| Formula | Space group | System | Theory | Remark | Result |
|---|---|---|---|---|---|
| α-Al2O3 | - | complex formed by substitutional yttrium on the aluminum site and substitutional carbon on the aluminum site, in its lowest form at each charge | r²SCAN | the supercell may bias an open shell's anisotropy; not checked against measurements | lowest eigenvalue of the elastic dipole tensor in charge state 0 (positive for lattice expansion) 14.0 eV; median of the three elastic dipole tensor eigenvalues for the defect with charge 0 (positive when the crystal tends to expand) 21.3 eV; largest eigenvalue of the defect force-dipole tensor at charge 0 (positive when the defect expands the lattice) 29.5 eV |
| aluminum nitride AlN | - | complex formed by the aluminum vacancy and substitutional sulfur on the nitrogen site, in its lowest form at each charge | r²SCAN | not checked against measurements | lowest eigenvalue of the elastic dipole tensor in charge state -2, with the Fermi level at the VBM (positive for lattice expansion) 0.7 eV; intermediate principal double-force moment of the defect (elastic dipole, positive = expansive), charge -2, Fermi level at the top of the valence band 23.2 eV; largest principal elastic dipole component, q = -2, Fermi level referenced to and set at the VBM (positive sign for lattice dilation) 25.3 eV |
| Si | - | complex formed by a monovacancy and substitutional selenium, in its lowest form at each charge | r²SCAN | - | lowest eigenvalue of the elastic dipole tensor in charge state +1, with the Fermi level at the VBM (positive for lattice expansion) -18.3 eV; intermediate principal double-force moment of the defect (elastic dipole, positive = expansive), charge +1, Fermi level at the top of the valence band -3.1 eV; largest principal elastic dipole component, q = +1, Fermi level referenced to and set at the VBM (positive sign for lattice dilation) 3.5 eV |
| wurtzite GaN | P63mc | B on Ga's site next to Mn on Ga's site, in its lowest form at each charge | DD-r2SCAN | not checked against measurements | lowest eigenvalue of the elastic dipole tensor in charge state 0 (positive for lattice expansion) -19.8 eV; median of the three elastic dipole tensor eigenvalues for the defect with charge 0 (positive when the crystal tends to expand) -14.6 eV; largest eigenvalue of the defect force-dipole tensor at charge 0 (positive when the defect expands the lattice) -11.1 eV |
| monoclinic HfO2 | P21/c | Y on Hf's site next to interstitial Li, in its lowest form at each charge | r²SCAN | not checked against measurements | lowest eigenvalue of the elastic dipole tensor in charge state 0 (positive for lattice expansion) 7.3 eV; median of the three elastic dipole tensor eigenvalues for the defect with charge 0 (positive when the crystal tends to expand) 10.3 eV; largest eigenvalue of the defect force-dipole tensor at charge 0 (positive when the defect expands the lattice) 18.7 eV |
| ordered Hf0.5Zr0.5O2 | Pc | complex formed by substitutional nitrogen on the oxygen site and substitutional lanthanum on the zirconium site, an ordered alloy, in its lowest form at each charge | HSE | not checked against measurements | lowest eigenvalue of the elastic dipole tensor in charge state +2, with the Fermi level at the VBM (positive for lattice expansion) 18.2 eV; intermediate principal double-force moment of the defect (elastic dipole, positive = expansive), charge +2, Fermi level at the top of the valence band 24.4 eV; largest principal elastic dipole component, q = +2, Fermi level referenced to and set at the VBM (positive sign for lattice dilation) 32.1 eV |
| β-Ga2O3 | C2/m | Fe on Ga's site next to Li on Ga's site, in its lowest form at each charge | r²SCAN | the supercell may bias an open shell's anisotropy; not checked against measurements | lowest eigenvalue of the elastic dipole tensor in charge state 0 (positive for lattice expansion) -2.5 eV; median of the three elastic dipole tensor eigenvalues for the defect with charge 0 (positive when the crystal tends to expand) 0.0 eV; largest eigenvalue of the defect force-dipole tensor at charge 0 (positive when the defect expands the lattice) 1.2 eV |
| 4H-SiC | - | complex formed by interstitial nitrogen and substitutional titanium on the silicon site, in its lowest form at each charge | HSE | not checked against measurements | lowest eigenvalue of the elastic dipole tensor in charge state 0 (positive for lattice expansion) 9.1 eV; median of the three elastic dipole tensor eigenvalues for the defect with charge 0 (positive when the crystal tends to expand) 18.2 eV; largest eigenvalue of the defect force-dipole tensor at charge 0 (positive when the defect expands the lattice) 36.9 eV |